According to r2SCAN+D3(BJ), VYGe [P4/nmm] has a computed band gap of 0.0 eV.
At the DFT (r2SCAN) level, a (101)-oriented WTi4Ge3 surface [I4/mcm] (film thickness 11.3 Å) shows a computed band gap of 0.0 eV.
At the hybrid DFT (HSE06) level, a (100)-oriented Co2CaBP surface [I4mm] (film thickness 3.6 Å) shows a computed band gap of 0.0 eV.
At the DFT (PBEsol) level, a (110)-oriented InCuAuY surface [F-43m] (film thickness 4.8 Å) shows a computed band gap of 0.0 eV.
At the SG4 level, a (100)-oriented Sn2Cu surface [Pnma] (film thickness 10.7 Å) shows a computed band gap of 0.0 eV.
According to TM, TaTiTe [P4/nmm] has a computed band gap of 0.0 eV.
According to hybrid DFT (HSE06), Ir4Ta2ScYSb3P [Pm] has a computed band gap of 1.4 eV.
According to DFT (PBEsol), a (11-20)-oriented Ni2Pt2CoSi4 surface [P3m1] (film thickness 7.8 Å) has a computed band gap of 0.0 eV.
According to hybrid DFT (HSE06), Cd5SSe4 [I4/m] has a computed band gap of 0.5 eV.
At the DFT (r2SCAN) level, a (11-20)-oriented Cd2NaKSb2 surface [P-3m1] (film thickness 4.8 Å) shows a computed band gap of 1.2 eV.
At the HSE06+D3 level, an isolated sheet of TiHf3Se8 [R-3m] (1L) shows a computed band gap of 0.9 eV.
At the hybrid DFT (HSE06) level, a (11-20) slab of MgCN2 (magnesium carbodiimide) [R-3m] (film thickness 9.8 Å) shows a computed band gap of 4.7 eV.
According to rVV10, TaTi5 [P2/m] has a computed band gap of 0.0 eV.
At the HSE12s level, a (010)-oriented CoZr4 surface [Ibam] (film thickness 12.6 Å) shows a computed band gap of 0.0 eV.
At the DFT (r2SCAN) level, AuCuRb2I4Br2 [Fmmm] shows a computed band gap of 0.6 eV.
At the rev-vdW-DF2 level, TiZrS4 [P2/m] (remark: doubtful: the gap is so narrow that the bands may be crossed or inverted) shows a computed band gap of 0.1 eV.
According to hybrid DFT (HSE06), HgTi [P4/mmm] has a computed band gap of 0.0 eV.
At the DFT (PBEsol) level, a (110)-oriented ZnRu4Ti5 surface [P4/mmm] (film thickness 8.6 Å) shows a computed band gap of 0.0 eV.
According to hybrid DFT (HSE06), PdCa2O3 [Immm] has a computed band gap of 2.0 eV.
According to hybrid DFT (HSE06), Pt2Rh4Sc2B [I4/mmm] has a computed band gap of 0.0 eV.
According to DFT (r2SCAN), a (010)-oriented Ni2Nb2GeSi surface [Pmc21] (film thickness 14.2 Å) has a computed band gap of 0.0 eV.
At the DFT (PBEsol) level, a (11-20)-oriented BeCs4P2 surface [R-3m] (film thickness 6.0 Å) shows a computed band gap of 0.6 eV.
According to WC, a (110)-oriented rock salt cerium monoxide surface (film thickness 12.2 Å) has a computed band gap of 0.0 eV.
At the HSE03 level, GdMn2Si2 [I4/mmm] shows a computed band gap of 0.0 eV.